Simulation summary

r²SCAN predicts that monoclinic CoPtNi$_{6}$Si$_{8}$ [Pm] has a V/N of 12 Å³ per atom. PET-MAD-S 1.6 (machine-learned potential) predicts that an antimony atom occupying a tin lattice site (4-fold site) in trigonal SnCSi [P3m1] (site fraction 1/8) has a substitution energy of 0.9 eV. r²SCAN predicts that a germanium atom occupying a phosphorus lattice site (site 5 of 5) in trigonal Ga$_{6}$P$_{5}$As [P3m1] (dopant: Ge, 20%) has a cell length a of 3.864 angstrom, a lattice parameter c of 19.55 angstrom, an avg. dopant–NN distance (4 neighbors) of 2.482 angstrom and a per-atom volume change ΔV/V$_{0}$ of 2.012 %. PBE+D3(BJ) predicts that triclinic KNaBaSnO$_{4}$ [P$\bar{1}$] has a V/N of 17 Å³ per atom.